Simulation summary

According to PBEsol+D3(BJ), RbLi5Bi2 intermetallic [P3m1, No. 156] has a lowest ω_opt(Γ) (< 0 if imaginary) of 27.84 cm-1. According to LDA, AgCuAl4 intermetallic [P4/mmm, No. 123] has a lowest ω_opt(Γ) (< 0 if imaginary) of 130.6 cm-1. At the r2SCAN level, vanadium(IV) carbide [Cmcm, No. 63] (fixed VB cell) shows a lowest ω_opt(Γ) (< 0 if imaginary) of -142.7 cm-1. At the PET-OMat-S+D3(BJ) (machine-learned potential) level, the indium gallium aluminum antimonide InGaAl2Sb4 [P-42m, No. 111] shows a lowest ω_opt(Γ) (< 0 if imaginary) of 35.27 cm-1. At the PBEsol level, V3Mo2 intermetallic [R-3m, No. 166] (-2.25% strain along the [0001] axis, no transverse cell relaxation) shows a lowest ω_opt(Γ) (< 0 if imaginary) of 216.2 cm-1. At the HSE06 level, rhombohedral trinickel carbide shows a lowest ω_opt(Γ) (< 0 if imaginary) of 137.8 cm-1. According to PBEsol, MgHfAgZn intermetallic [F-43m, No. 216] has a lowest ω_opt(Γ) (< 0 if imaginary) of 117.5 cm-1 and a 300 K electron mean free path of 8.949 nm. According to BLYP+D3(BJ)-ATM, ZnLi2SiTe4 [I-42m, No. 121] has a lowest ω_opt(Γ) (< 0 if imaginary) of 47.71 cm-1. At the MACE-MPA-0 (machine-learned potential) level, YCoAl2 intermetallic [Cmcm, No. 63] shows a lowest ω_opt(Γ) (< 0 if imaginary) of 107.2 cm-1. At the MACE-MPA-0 (machine-learned potential) level, the strontium calcium silver arsenide SrCaAgAs [F-43m, No. 216] shows a lowest ω_opt(Γ) (< 0 if imaginary) of 78.32 cm-1. At the SevenNet-0 (machine-learned potential) level, Ti3Zn2In intermetallic [P4/mmm, No. 123] shows a lowest ω_opt(Γ) (< 0 if imaginary) of 66.25 cm-1. At the r2SCAN+D3(BJ) level, FrAgCu2Se2 [C2/m] (+2% biaxial strain in the (010) plane, other dimensions held) shows a lowest ω_opt(Γ) (< 0 if imaginary) of 41.52 cm-1, an average electronic part of the relative permittivity of 4.769 and a long-wavelength index of refraction (isotropic average) of 2.184. At the r2SCAN level, Ga5AsSb4 [Cm, No. 8] shows a lowest ω_opt(Γ) (< 0 if imaginary) of 54.63 cm-1. According to PBEsol, Al6PAs2Sb3 [P3m1, No. 156] (+1.5% (0001) biaxial strain) has a lowest ω_opt(Γ) (< 0 if imaginary) of 34.03 cm-1, an average lattice thermal conductivity at 300 K of 18.67 W/mK, a lattice thermal conductivity κ⊥ (normal to c) at 300 K of 22.68 W/mK and an average κL at 300 K (isotopically pure) of 18.85 W/mK. According to rVV10, InGaBi2S2 [Cm] has a lowest ω_opt(Γ) (< 0 if imaginary) of 39.98 cm-1. According to rVV10, GaSBr [C2/m] (on the lattice of AlSBr) has a lowest ω_opt(Γ) (< 0 if imaginary) of 40.93 cm-1. According to r2SCAN, GaIn2Cd3P3Se3 [Cm, No. 8] (+0.8% (010) biaxial strain) has a lowest ω_opt(Γ) (< 0 if imaginary) of 46.36 cm-1. According to PBEsol, the cadmium mercury zinc telluride CdHgZnTe3 [Imm2, No. 44] has a lowest ω_opt(Γ) (< 0 if imaginary) of 25.57 cm-1, an average lattice thermal conductivity at 300 K of 1.898 W/mK and an average κL at 300 K (isotopically pure) of 1.915 W/mK. According to PET-OMat-S (machine-learned potential), NbBa2S2Se2 [I4/mmm, No. 139] has a lowest ω_opt(Γ) (< 0 if imaginary) of 54.50 cm-1. According to r2SCAN, Ti3Mo2 [R-3m] (+2% biaxial strain in the (0001) plane) has a lowest ω_opt(Γ) (< 0 if imaginary) of 149.9 cm-1. At the HSE06 level, the platinum tin phosphide Pt5SnP [P4/mmm, No. 123] shows a lowest ω_opt(Γ) (< 0 if imaginary) of 50.79 cm-1. According to r2SCAN, the gallium aluminum nitride GaAlN2 [P4/mmm, No. 123] (pressure: 3 GPa) has a lowest ω_opt(Γ) (< 0 if imaginary) of 242.0 cm-1. At the vdW-DF3-opt2 level, Cs2LiRhCl6 [P-3m1] shows a lowest ω_opt(Γ) (< 0 if imaginary) of 46.44 cm-1. At the r2SCAN level, the calcium cadmium zinc selenide CaCd2ZnSe4 [R3m, No. 160] shows a lowest ω_opt(Γ) (< 0 if imaginary) of 18.22 cm-1, an average electronic part of the relative permittivity of 5.722 and a long-wavelength index of refraction (isotropic average) of 2.392.